DFT results

PbHf2ZrO7 in P21/m by GGA-PBEsol → orientationally averaged effective hole mass (harmonic average) 2.157 m₀
Pd5Ge in Cmme by LAK → average DOS within approximately ±0.4 eV of the Fermi level 0.721 states/eV per atom
Nb2V3Fe in R-3m, +1.6% biaxial strain in the (0001) plane, other dimensions held by GGA-PBEsol → strain energy 9.810 meV/atom, average in-plane stress (tensile positive) 6.868 GPa
cubic Li<sub>2</sub>CdSn in F-43m by r²SCAN → ν<sub>H</sub> 0.246
tetragonal CoPt<sub>3</sub> in P4/nmm, on the lattice of CoMn3 by HISS (remark: doubtful) → largest on-site spin moment 1.853 μ_B [experiment: unstrained CoPt3 (L1_2 ordered, Pm-3m): ordered moment 1.64 μB (for Co, bulk, chemically ordered, polarized neutron scattering)]
triclinic HgGe<sub>2</sub>O<sub>5</sub> in P-1 by MACE-MPA-0 (machine-learned potential) (remark: doubtful) → volume per atom 12.4 Å^3/atom
tetragonal CaLaIr<sub>4</sub>As<sub>4</sub> in P4/mmm, +3% biaxial strain in the (001) plane by r²SCAN → average DOS within approximately ±0.2 eV of the Fermi level 0.535 states/eV per atom, strain energy 23.24 meV/atom, average in-plane stress (tensile positive) 6.113 GPa
monoclinic SrNi<sub>2</sub>In<sub>2</sub> in C2/m by GGA-PBEsol → formation energy -0.27 eV per atom
cubic Ba<sub>2</sub>LaSbO<sub>6</sub> in Fm-3m, on the lattice of Ba2TbSbO6 by HSE06 → calculated band gap E<sub>g</sub> 6.05 eV
trigonal Zr<sub>2</sub>NbS<sub>3</sub>Te<sub>3</sub> in P3m1 by r²SCAN+D3(BJ) → formation energy -1.21 eV per atom
monoclinic Pd<sub>4</sub>Ag<sub>3</sub>Sn<sub>2</sub> in C2/m, on the lattice of Pd4Cu3Sn2 by HISS (remark: doubtful) → average DOS within approximately ±0.2 eV of the Fermi level 0.192 states/eV per atom
C8H8N2Se2 in C2/c, at 3 GPa by EV93 → calculated minimum direct band gap 1.155 eV
orthorhombic Hf<sub>4</sub>Ru<sub>3</sub>Co in Pmmm by LDA (remark: doubtful) → volume per atom 15.7 Å^3/atom
rhombohedral MoAg in R-3m by mBEEF → formation energy 0.56 eV per atom
NiCoAl4 in P3m1 by r²SCAN → calculated band gap E<sub>g</sub> 0.00 eV
tetragonal ditantalum silicide (Ta<sub>2</sub>Si) in I4/mcm by AM05 → calculated band gap E<sub>g</sub> 0.00 eV [experiment: band gap 0 eV (metallic, no gap)]
monoclinic C<sub>6</sub>H<sub>22</sub>N<sub>2</sub>O<sub>6</sub>P<sub>2</sub> in P2<sub>1</sub>/c by vdW-DF-C09 (remark: doubtful: it includes the strain energy of another functional's geometry) → formation energy -0.67 eV per atom
monoclinic Ca<sub>2</sub>Al<sub>3</sub>GaSe<sub>8</sub> in Pm by GGA-PBEsol → volume per atom 24.5 Å^3/atom
triclinic C<sub>14</sub>H<sub>12</sub>Cl<sub>6</sub>Si<sub>2</sub> in P-1, at 1 GPa by HSE06+D3 (remark: doubtful) → electron band mass 1.94 m₀
rhombohedral Co<sub>4</sub>NiCu<sub>3</sub> in R-3m by r²SCAN → unit-cell parameter a 4.986 Å, cell parameter along the c axis 12.30 Å, ρ 9.125 g/cm^3, avg. NN distance r<sub>NN</sub> 2.493 Å
monoclinic BaSr<sub>2</sub>ZnTe<sub>4</sub> in P2/m by GGA-PBEsol → electron band mass 0.10 m₀
C6H14N4O6 in P21/c, +1.5% biaxial strain in the (100) plane by LDA (remark: doubtful) → electron band mass 7.45 m₀
LaCuS3 in R-3c by r²SCAN → average DOS within approximately ±0.4 eV of the Fermi level 0.392 states/eV per atom
monoclinic tetrafluorosilane (SiF<sub>4</sub>) in C2/c by HSE06+D3(BJ) → calculated minimum direct band gap 10.36 eV